First-principles data

oxygen vacancy near the SiO₂/Si(001) interface, 1.3 Å into the amorphous SiO2 from interface 1, total charge +1, reaction: Si-H-Si → Si-Si + H on a nearby anion
functional: HSE06 + transition-state theory with a kT/h prefactor
remark: one path at one site in one model; not checked against measurements
log10 of the zero-point-corrected forward rate per second (at 125 °C): -14.8
log10 of the zero-point-corrected forward rate per second (at 400 °C): -3.3

pair of bare Cu(111) and, as its reference, amorphous TiO₂ with 4.1 OH/nm², initial uptake of HfI4 with no inhibitor, p_precursor = 10 Pa
functional: transition-state theory on r2SCAN+rVV10 (no better than guessing on published processes)
remark: this method missed its lab check on sticking probabilities; first steps on ideal surfaces, not a film's selectivity; one patch of a glass that a learned potential made; this approach missed its lab check on selectivity; uptake on Cu(111) may be too high; uptake on TiO2 may be too high
log10 of the uptake rate on Cu(111) over that on TiO2 (150 °C): 0.0
log10 of the uptake rate on Cu(111) over that on TiO2 (250 °C): 0.0
log10 of the uptake rate on Cu(111) over that on TiO2 (350 °C): 0.0

neutral Be atom interacting with a neutral K atom in vacuum, state: lowest found, energy reference: free atoms
functional: scalar-relativistic Hartree-Fock
remark: not checked against measurements
interaction energy (0.07 Å apart): 9815.5 eV
interaction energy (0.1 Å apart): 5833.0 eV
interaction energy (0.125 Å apart): 4118.9 eV
interaction energy (0.15 Å apart): 3065.3 eV
interaction energy (0.2 Å apart): 1877.8 eV
interaction energy (0.25 Å apart): 1233.7 eV

Bi single atom + V_S(top) + V_S(bottom), same column, in free-standing 1H-TaS₂ monolayer, adsorption minimum, periodically repeated 46-atom sheet
functional: rev-vdW-DF2
work function (on the atom's side): 5.72 eV

aq. reaction producing HBr + SiH₂F(SiH₃) from HF + SiH₂Br(SiH₃), in pure water, 1 M undissociated molecules, continuum solvation only
functional: DLPNO-CCSD(T)/CBS//B3LYP-D4 plus ωB97M-V/SMD solvation
remark: checked against only a few measurements; the continuum hydrates HF too weakly
Gibbs energy of reaction at 25 °C: -17.6 kJ/mol

elementary step CH₃C(CH₂)NH₂* + * → CH₃C(CH₂)NH* + H* on NiSi₂(111) with Si termination
functional: RPBE//rev-vdW-DF2
activation barrier from the adsorbed reactant: 0.62 eV
energy of the transition state relative to the gas-phase reactant: 0.27 eV

vacant N site at the (101̄0)-oriented 180° domain wall in w-AlN, IDB*-type inversion domain wall (zigzag), defect in the +3 charge state, areal defect density 1/185 Å⁻²
functional: r2SCAN+rVV10
remark: not checked against measurements; uncorrected for its images' field, which can attract the wall
binding energy to the wall (positive if they attract): 0.528 eV
size of its energy difference between the two domains: 0.000 eV

freestanding (001)-oriented nonpolar Pbcn HfO₂ thin film with a thickness of 6 cation layers, indices for (a, b, c) = (4.9, 5.7, 5.2) Å, 1 H₂O(ads) per 28 Å² on each side
functional: r2SCAN+rVV10
remark: not checked against measurements; sensitive to the arrangement of H; the k-mesh can miss a band edge
ionisation energy (mean of both faces): 6.50 eV
electron affinity (mean of both faces): 1.61 eV
calculated band gap (counting any surface states): 4.9 eV

surface reaction CH₂CO_ads → CHCO_ads + H_ads on single-crystal Co(0001)
functional: optB88-vdW//rev-vdW-DF2
remark: not checked against measurements
reaction energy (each species adsorbed separately): -0.44 eV

reaction (Cp)* → cyclo[CCHCHCHCH]* + H* on Si-terminated IrSi(011) (axes b < a < c)
functional: r2SCAN+rVV10//rev-vdW-DF2
remark: the same calculation in rev-vdW-DF2 missed its lab check
activation barrier from the adsorbed reactant: 1.14 eV

Si-O bond cleavage in Si(OH)₃-OB(OH)₂ (a borosilicate glass cluster model) by F⁻ in aqueous solution, with 3 extra explicit water molecules and 1 M etchant, via an associative route
functional: ωB97M-V/C-PCM//B3LYP-D4
remark: this method missed its lab check; the change with temperature is unreliable
log10 of the Eyring rate per bond in s⁻¹ (80 °C, 1 mol/L of etchant): 5.2

polar orthorhombic (Pca21) ZrO2 with Ti on 6.25% of the cation sites, (001) film at -1% biaxial strain, one quasi-random Zr30Ti2O64 cell, uniform polarization reversal through the tetragonal structure
functional: r2SCAN+rVV10
remark: not checked against measurements
switching barrier: 43.3 meV per formula unit
energy of the reversed state relative to the start, with the dopants left in place: 2.6 meV per formula unit
spontaneous polarization (half the charge switched along c): 57.3 μC/cm²